Calculated properties

With HSE06, we obtain for the Zn_Ga-Zn_Ga associate in hexagonal gallium mononitride (charge -1, spin 1/2, about Cs symmetry, nucleus: N with 2 Ga at 1.92 to 1.93 Å and 2 Zn at 2.06 to 2.07 Å, with the most spin) an isotropic ¹⁴N hyperfine coupling a of 19.1 MHz, an axial ¹⁴N hyperfine coupling b (A∥ = a + 2b) of 27.5 MHz, a quadrupole coupling eQVzz/h of ¹⁴N of 4.11 MHz, a field-gradient asymmetry η of 0.26, a net spin on the atom (in its Voronoi cell) of 0.574 electrons and a net s spin on the atom (in its PAW sphere) of 0.014 electrons.
Calculations on (001)-oriented polar orthorhombic Hf0.5Zr0.5O2 (space group Pca2_1) between short-circuited oxygen-terminated RuO2(100) electrodes (6 cation planes thick, ordered alloy, rutile RuO2 strained to fit the film, abrupt single-domain model, polarization counted from cubic fluorite, polarity named as it started, at the interface that the polarization points away from) with r2SCAN+rVV10 (remark: not checked against measurements; the film distorted out of its phase; the film reconstructed here) yield a distance from the film's outermost cations to the electrode's first plane of 1.65 Å, a buckling of the electrode's first plane of 0.39 Å, a Bader charge of the nearer half of the electrode of -1.25 e/nm², a mean Bader charge of the film's outermost O of -1.09 e and a greatest height of the film's O beyond its outermost cations of 1.41 Å.